Calculations on Sb_Ge in Pt7AlGe2 in No. 139 (1 in 6) with MACE-MPA-0 (machine-learned potential) yield a ΔE_sub of 0.58 eV.
With rev-vdW-DF2, we obtain for Bi_Se (next to 1 Pt and 2 Sn) in Sn2PtSe6 in No. 12 (1 in 18) (remark: doubtful: it includes the strain energy of another functional's geometry) a ΔE_sub of 1.13 eV.
With HSE06, we obtain for Ga substituting for Nb in Li3NbO4 in I-43m (1 in 4) a ΔE_sub of 8.50 eV.
Calculations on Al_Ir in Ca4IrO6 in No. 167 (1 in 4) with PET-OMat-S (machine-learned potential) yield a ΔE_sub of -5.28 eV.
Calculations on P substituting for Se (site 2 of 4) in HfZrSn2Se8 in P-3m1 (1 in 24) with PET-OMat-S+D3(BJ) (machine-learned potential) yield a ΔE_sub of 1.65 eV.
With vdW-DF-cx, we obtain for W_Mo in MoPt2Si3 in No. 26 (1 in 4) (remark: doubtful: it includes the strain energy of another functional's geometry) a ΔE_sub of 0.54 eV.
With rMS-RPBEl, we obtain for Mg_Al in Ti2AlN in No. 194 (1 in 8) (remark: doubtful: it includes the strain energy of another functional's geometry) a ΔE_sub of 1.20 eV.
With mBEEF, we obtain for Ge_B in AlB3N4 in No. 215 (1 in 12) a ΔE_sub of 5.48 eV.
Calculations on La_Ba (site 2 of 2) in Ba3ScNb2O9 in No. 164 (1 in 6) with PBEsol yield a ΔE_sub of 0.21 eV.
With PBEsol, we obtain for Si substituting for C in Y6In2C in Fm-3m (1 in 4) a ΔE_sub of 1.67 eV.
Calculations on Ag substituting for Pd (site 2 of 3) in Pd3Cu3In2 in Pmmm (1 in 12) with r²SCAN yield a ΔE_sub of 1.24 eV.
Calculations on Pb_Ti (14-fold site) in Ti2Ni in No. 227 (1 in 16) with r²SCAN yield a ΔE_sub of 0.11 eV.
Calculations on B_C in Yb2CN2O2 in No. 164 (1 in 4) with r²SCAN (remark: doubtful: the run may have ended in a false, metastable or unconverged electronic or spin state) yield a ΔE_sub of 0.61 eV.
With HSE06, we obtain for Li_Cu (8-fold site) in Ca2MgCu3Sn4 in No. 21 (1 in 9) a ΔE_sub of -0.48 eV.
With r²SCAN+rVV10, we obtain for Te_Zn in kesterite CZTS (1 in 4) (remark: doubtful: it includes the strain energy of another functional's geometry) a ΔE_sub of 3.84 eV.
With rVV10, we obtain for I_S (site 3 of 6) in Bi3InS6 in No. 8 (1 in 18) a ΔE_sub of 0.40 eV.
With PBEsol, we obtain for S substituting for P (site 1 of 5) in Al3B5P5As3 in P3m1 (1 in 15) (remark: doubtful: the cells may differ in a second way, such as a distortion that only some of them made, so their differences needn't come from the stated change) a ΔE_sub of 1.11 eV.
With PBEsol, we obtain for Cu_Pd (10-fold site) in Pd5S2 in No. 2 (1 in 20) a ΔE_sub of 0.13 eV.
With PBEsol, we obtain for Co substituting for Fe in Fe2AlGe in Fm-3m (1 in 16) a ΔE_sub of -0.40 eV.
With PBEsol, we obtain for Te substituting for Ge (site 2 of 3) in CaGeO3 wollastonite in P-1 (1 in 6) a ΔE_sub of 2.64 eV.
With mBEEF, we obtain for Au substituting for Mn in Sc2MnS4 in C2/m (1 in 4) (remark: doubtful: it includes the strain energy of another functional's geometry) a ΔE_sub of 3.08 eV.
With r²SCAN+D3(BJ), we obtain for Ta_Zr (site 2 of 2) in ZrSnS3Se in No. 156 (1 in 6) a ΔE_sub of 2.25 eV.
With r²SCAN, we obtain for Co_Ir in LaIrSiP in No. 129 (1 in 8) a ΔE_sub of 1.33 eV.
Calculations on W_V in Ta2VMoC2 in No. 156 (1 in 4) with HSE06 yield a ΔE_sub of 0.67 eV.
Calculations on Mn_Pt in α-diplatinum silicide (1 in 16) with HSE06 yield a ΔE_sub of 2.45 eV.
Calculations on Pb_Al (site 1 of 2) in D022 titanium trialuminide (1 in 27) with HSE06 (remark: doubtful: it includes the strain energy of another functional's geometry) yield a ΔE_sub of 1.53 eV.
With r²SCAN+rVV10, we obtain for As_Sn in 2H-tin disulfide in No. 164 (1 in 9) a ΔE_sub of 2.01 eV.
Calculations on Pb_Sb (site 1 of 3) in Ba2AgZn3Sb4 in No. 21 (1 in 12) with r²SCAN yield a ΔE_sub of 0.32 eV.
Calculations on Ag_Pd (12-fold site) in YPd5Al in No. 123 (1 in 20) with HSE06 yield a ΔE_sub of 0.72 eV.
Calculations on Ga_Hg (site 3 of 4) in Hg4Zn3Se2Te5 in No. 8 (1 in 12) with HSE06 (remark: doubtful: it includes the strain energy of another functional's geometry) yield a ΔE_sub of -0.02 eV.
Calculations on N_S (next to 4 Cd) in Cd5HgS6 in No. 3 (1 in 12) with PET-OMat-S (machine-learned potential) yield a ΔE_sub of 3.47 eV.
Calculations on Re substituting for Ta (site 3 of 3) in TaSe2 in P-6m2 (1 in 12) with optB88-vdW (remark: doubtful: it includes the strain energy of another functional's geometry) yield a ΔE_sub of 1.23 eV.